First-principles data

HSE06 ΔSCF on r2SCAN geometries run on sapphire (aluminum(III) oxide), carbon–hydrogen defect pair (C_Al–Hᵢ), charge 0, atom: Al with 6 O at 1.77 to 2.23 Å, 2.7 Å from the defect (remark: such values missed their lab check, which had only other elements) finished: core-level Al 2p binding-energy shift (relative to the perfect crystal) = 0.02 eV